Compound	Space group	Functional	Remark	Enthalpy of mixing ΔH_mix from the I4/mmm end members ZrTaSi and TiTaSi [meV atom⁻¹]
Ta4TiZr3Si4	No. 38	TM	doubtful: it includes the strain energy of another functional's geometry	13.13